Within OFR2, TiAgSi2 (P4/nmm) (on the lattice of HfAgSi2) is found to have a density of states within about 0.2 eV of the Fermi energy of 0.534 states/eV per atom.

RbTaO3 (Pm-3m) was studied in r2SCAN0, where its calculated band gap equals 4.45 eV.

Within MACE-MPA-0 (machine-learned potential), HfMo3V2N6 (P3m1) is found to have an average volume per atom of 10.0 A^3/atom.

monoclinic copper thiochromite (No. 10) was studied in DFT-PBEsol, where its shortest Cu nearest-neighbor distance equals 2.379 Å.

Ca3In4O9 (R32) was studied in SevenNet-l3i5 (machine-learned potential), where its average volume per atom equals 14.3 A^3/atom.

La2Pt2In (P4/mbm) was studied in DFT-r2SCAN, where its enthalpy of formation equals -1.17 eV atom⁻¹.

Lu2Cu2SrPbTe6 (Amm2) was studied in MS-PBEl, where its CBM effective mass equals 0.44 mₑ.

Within DFT-PBEsol, Y2CoIr2Ni (C2/m) is found to have an enthalpy of formation of -0.60 eV atom⁻¹.

Within MGGAC, monoclinic TiCsSe2 (No. 15) (-1% (100) biaxial strain) is found to have a largest local magnetic moment (spin contribution) of 0.908 Bohr magnetons.

Mg2Hg3SeSTe3 (C2221) was studied in DFT-r2SCAN, where its CBM effective mass equals 0.09 mₑ.

Within DFT-r2SCAN, orthorhombic Ag2RbCsSSe (No. 38) is found to have an enthalpy of formation of -0.80 eV atom⁻¹.

orthorhombic Al4Cu2NiRh (No. 74) was studied in MN12-SX, where its calculated band gap equals 0.00 eV.

rhombohedral Pb5SSe3Te (No. 160) was studied in DFT-HSE06, where its calculated direct gap Eg,dir equals 0.906 eV.

Within DFT-r2SCAN, tetragonal SnAl2S (No. 122) is found to have a ΘD (elastic) of 334.9 K.

orthorhombic BiSc2Se (No. 59) was studied in PET-MAD-S 1.6 (machine-learned potential), where its G_Hill equals 36.69 GPa, its E_VRH equals 92.87 GPa, its Voigt-Reuss-Hill Poisson ratio ν_VRH equals 0.265, its polycrystalline longitudinal elastic wave velocity vl equals 4.158 km/s, its transverse wave speed cT in a polycrystalline solid equals 2.349 km/s and its ΘD (elastic) equals 271.2 K.

YGe2TaO8 (I-4m2) (+3% uniaxial strain along [001]) was studied in LAK, where its hole effective mass (harmonic mean over directions) equals 1.217 mₑ, its elastic strain energy equals 11.18 meV/atom and its uniaxial stress (+ tensile, − compressive) equals 10.27 GPa.

rhombohedral V2Ti2C3 (No. 160) was studied in rev-vdW-DF2, where its calculated band gap equals 0.00 eV.

tetragonal LiSbO2 (No. 129) was studied in HSE06+D3, where its calculated direct gap Eg,dir equals 1.698 eV and its median optical transition energy equals 5.466 eV.

hexagonal CoMoGe (No. 194) (under 6 GPa) was studied in mBEEF, where its calculated band gap equals 0.00 eV.

monoclinic NiCo8Rh2 (No. 12) was studied in r2SCAN+rVV10, where its net magnetization equals 1.61 μB/atom.

tetragonal sodium rhenate(VII) (No. 141) was studied in DFT (LDA), where its CBM effective mass equals 3.00 mₑ.

Within DFT-r2SCAN, tetragonal Al7PSb6 (No. 119) is found to have an elastic stiffness constant C13 of 43.20 GPa, an elastic stiffness constant C33 of 90.00 GPa, an elastic stiffness constant C44 of 43.11 GPa, a Voigt-Reuss-Hill Poisson ratio ν_VRH of 0.257, an empirical Vickers hardness estimate of 5.180 GPa and a polycrystalline longitudinal elastic wave velocity vl of 5.110 km/s.

hexagonal CoV3N2 (No. 194) was studied in PBEsol+DMFT, where its calculated band gap equals 0.00 eV.

hexagonal CuLa3GeS7 (No. 173) (in the La3CuPbS7 lattice) was studied in DFT-PBEsol, where its CBM effective mass equals 0.78 mₑ.

monoclinic Sn3Si2GeN8 (No. 8) was studied in DFT (LDA), where its hole effective mass (harmonic mean over directions) equals 0.709 mₑ.

Within DFT-r2SCAN, orthorhombic NbAl3O7 (No. 62) (remark: doubtful) is found to have a hole effective mass (harmonic mean over directions) of 4.009 mₑ.

Ge4P5N3 (R3) (on the lattice of Sn4P5N3) was studied in DFT-r2SCAN, where its average nearest-neighbour interatomic distance equals 1.845 Å and its mean distance d_avg of the 6 nearest atoms from the Ge site equals 2.577 Å.

Within DFT-PBEsol, TiMo6Cr (Cmmm) is found to have a ΘD (elastic) of 465.0 K.

monoclinic CuAuCs2Te2 (No. 12) was studied in PET-OMat-S+D3(BJ) (machine-learned potential), where its softest optical mode frequency at q = 0 (negative if unstable) equals 15.70 cm^-1.

Within MACE-MPA-0 (machine-learned potential), monoclinic ordered Ta1.5Nb0.5Ru (No. 12) is found to have a transverse wave speed cT in a polycrystalline solid of 2.297 km/s and a ΘD (elastic) of 302.3 K.

tetragonal AlIr3 (No. 140) (+2% biaxial strain parallel to (001), zero out-of-plane strain) was studied in SG4, where its density of states within about 0.2 eV of the Fermi energy equals 0.842 states/eV per atom, its elastic strain energy equals 22.54 meV/atom and its ⟨σ∥⟩ (tension positive) equals 12.31 GPa.

Within DFT-PBEsol, monoclinic Pt4K2SeS5 (No. 8) (in the Rb2Pt4SeS5 lattice) is found to have a calculated direct gap Eg,dir of 1.212 eV.